Calculated properties

compound	symmetry	case	theory	remark	result	expt.
Sc₃S₄	P1̄, triclinic	Te atom occupying a S lattice site (5-fold site), 1 out of 16	r2SCAN	-	substitution energy 2.00 eV	-
PdNi₂(0001) slab	P3̄m1, trigonal	12.4-Å-thick slab	PBEsol+DMFT	-	largest lasting moment of a d shell in the paramagnet 0.598 μB; largest instantaneous moment of a d shell 1.058 μB; mass enhancement of the quasiparticles 2.876	-
SrMgZn₂F₈(010) slab	Cmmm, orthorhombic	10.6-Å-thick slab	HSEsol	-	electron affinity 2.56 eV	-
Hf₃SnO₈	P2, monoclinic	-	PBEsol	-	volume 12.0 Å³/atom	-
Zr₂CrN₃	Immm, orthorhombic	-	LDA	-	net magnetic moment 0.41 μB/atom	-
VMn3Te8	-	Cr substituting for Mn in a sheet, 1 in 9	r2SCAN	-	density of states within about 0.4 eV of the Fermi level 0.386 states/eV per atom; spin polarisation near the Fermi level 64.71 %; largest spin moment on one atom 3.616 μB	-
VCo₄Al₅(101) slab	P4/mmm, tetragonal	11.0-Å-thick slab	PBEsol	-	surface energy 2.89 J/m2	-
AlB2-type YB2	P6/mmm	-	PBEsol+SOC	-	density of states within about 0.4 eV of the Fermi level 0.346 states/eV per atom	-
BaSrGe2N4	I-4	-	AM05	-	formation energy -0.68 eV/atom	-
Ba2UZnO6	Fm-3m	Sr substituting for Ba, 1 in 8	PBEsol	-	substitution energy 0.31 eV	-
ordered Ba₁.₅Ca₀.₅LaNbO₆	Pm, monoclinic	-	PBEsol	doubtful	mean electron effective mass 1.06 m_e	-
Zr₂N	P3̄m1, trigonal	-	r2SCAN	-	bulk modulus 153 GPa	-
Cs₂ZnF₅	P4/mmm, tetragonal	-	r2SCAN	-	calculated band gap 0.00 eV	-
MgScZn₃	P2₁/m, monoclinic	neutral missing Zn atom (3-fold site), supercell of 40 atoms	r2SCAN	-	density of states within about 0.4 eV of the Fermi level 0.498 states/eV per atom	-
LaCu₄Al₈	Immm, orthorhombic	-	r2SCAN	-	lattice constant a 5.128 Å; lattice constant b 8.860 Å; lattice constant c 8.860 Å	-
NaNiAsO₄	R3̄, rhombohedral	Sn atom occupying an As lattice site, 1 out of 6	TM	-	net spin moment of the cell 11 μB; largest spin moment on one atom 1.635 μB	-
TiMn₂Sb	Fm3̄m, cubic	-	PET-OMat-S (machine-learned potential)	-	volume 14.1 Å³/atom	-
Heusler FeCo₂Ge	-	Pt atom occupying a Ge lattice site, 1 out of 8	LDA	-	density of states within about 0.4 eV of the Fermi level 1.196 states/eV per atom; spin polarisation near the Fermi level -62.33 %; net spin moment of the cell 41.22 μB; largest spin moment on one atom 2.697 μB	-
Y5AgZn2	Fmmm	Cd substituting for Zn, 1 in 8	r2SCAN	-	density of states within about 0.4 eV of the Fermi level 1.044 states/eV per atom	-
ZnScAlSnN₄	Pm, monoclinic	-	PBEsol	-	longitudinal speed of sound in a polycrystal 6.865 km/s; transverse speed of sound in a polycrystal 3.490 km/s; elastic Debye temperature 497.5 K	-
TiRhAs	F4̄3m, cubic	-	PBEsol	without LO-TO splitting	highest zone-center phonon frequency 258 cm-1	-
calcium metagermanate wollastonite	P1̄, triclinic	Cd atom occupying a Ge lattice site (site 2 of 3), 1 out of 6	r2SCAN	doubtful: two programs disagree under PBEsol	largest spin moment on one atom 0.830 μB	-
AuTlSb	Pna2₁, orthorhombic	neutral missing Au atom (site 2 of 2), 24-atom cell, chemical potentials of the pure elements	N12	doubtful: it includes the strain energy of another functional's geometry	formation energy 0.38 eV	-
BaSb₂Ga₂O₇	R32, rhombohedral	-	HSE06	-	volume 18.2 Å³/atom	-
YScIrZn(110) slab	F4̄3m, cubic	7.1-Å-thick slab	r2SCAN+SOC	-	density of states within about 0.2 eV of the Fermi level 0.695 states/eV per atom	-
titanium(II) chloride (TiCl₂)	R3m, rhombohedral	ultrathin sheet, 4-layer	rVV10	-	cleavage energy 0.36 J/m2	-
Ag₄Al₅	I4/mmm, tetragonal	-	MGGAC	-	density of states within about 0.2 eV of the Fermi level 0.335 states/eV per atom	-
Zr₃NO	R3̄, rhombohedral	neutral missing Zr atom, supercell of 30 atoms	HSE06	-	density of states within about 0.4 eV of the Fermi level 0.354 states/eV per atom	-
Hf₂TaSe₄Te₂	P3m1, trigonal	neutral missing Ta atom, supercell of 36 atoms	r2SCAN	-	density of states within about 0.4 eV of the Fermi level 0.243 states/eV per atom	-
triclinic cupric tungstate	P1̄, triclinic	-	r2SCAN+D3(BJ)	not the ground state; doubtful	calculated widest gap near the Fermi level 1.187 eV	band gap = 2.25 eV
Pd₄Ag₃Ga	I4/mmm, tetragonal	-	PBEsol	without LO-TO splitting	highest zone-center phonon frequency 219 cm-1	-
ordered Sr₀.₅Ca₁.₅Ge	Pmc2₁, orthorhombic	-	PBEsol	-	mean electron effective mass 0.19 m_e	-